Sc5GaN6 (C2/m), V(Sc)^{0} center (site 1 of 3), 36-atom cell, from the pure elements by PET-OMat-S (machine-learned potential) -> ΔEf 9.0 eV
ZrPtSe4 (C2/m), Li(i)^{0} center, 36-atom cell, from the pure elements by PET-OMat-S+D3(BJ) (machine-learned potential) -> ΔEf -1.7 eV
BaRuRhP2 (I-4m2), V(Ru)^{0} center, 25-atom cell, from the pure elements by PET-OMAD-S (machine-learned potential) -> ΔEf 2.1 eV
CaPd4In2Sn (R-3m), Ca(In)^{0} center, 32-atom cell, from the pure elements by DFT (PBEsol) (remark: doubtful) -> ΔEf -0.2 eV
Hg2SiS4 (I-4), V(Si)^{0} center, 35-atom cell, from the pure elements by DFT (r2SCAN) (remark: doubtful: it includes the strain energy of another functional's geometry) -> ΔEf 4.4 eV
Mg2Y2Cu (C2/c), V(Mg)^{0} center, 30-atom cell, from the pure elements by DFT (PBEsol) -> ΔEf 1.4 eV
CrSeBr (P3m1), V(Se)^{0} center, 27-atom cell, from the pure elements by r2SCAN+rVV10 -> ΔEf 2.9 eV
BaMg6Ag4 (P-6m2), V(Mg)^{0} center (11-fold site), 33-atom cell, from the pure elements by N12 (remark: doubtful: it includes the strain energy of another functional's geometry) -> ΔEf 1.3 eV
Cu2TeBr6 (R-3), V(Cu)^{0} center, 36-atom cell, from the pure elements by r2SCAN+D3(BJ) -> ΔEf 0.3 eV
Rh5Ge7 (I4mm), V(Ge)^{0} center (site 3 of 3), 36-atom cell, Ge-rich by PET-OMAD-S (machine-learned potential) -> ΔEf 1.8 eV
InGaAlP3 (Cc), P(Al)^{0} center, 36-atom cell, from the pure elements by PBEsol+D3 (remark: doubtful: it includes the strain energy of another functional's geometry) -> ΔEf 2.9 eV
Ga5As3Sb2 (Cm), F(i)^{0} center, 30-atom cell, from the pure elements by DFT (PBEsol) (remark: doubtful) -> ΔEf -2.1 eV
MnBiS2Cl (Pnma), S(Bi)^{0} center, 40-atom cell, from the pure elements by N12 (remark: not the ground state; doubtful: it includes the strain energy of another functional's geometry) -> ΔEf 2.1 eV
Ag2AuGaF6 (C2/m), Cu(i)^{0} center, 30-atom cell, from the pure elements by r2SCAN+D3(BJ) -> ΔEf 1.3 eV
Li4NpO5 (I4/m), H(i)^{0} center, 30-atom cell, from the pure elements by hybrid DFT (HSE06) (remark: doubtful: it includes the strain energy of another functional's geometry) -> ΔEf 0.1 eV
Si6C5Ge (Pm), V(Si)^{0} center (site 1 of 6), 24-atom cell, from the pure elements by hybrid DFT (HSE06) (remark: doubtful: it includes the strain energy of another functional's geometry) -> ΔEf 0.3 eV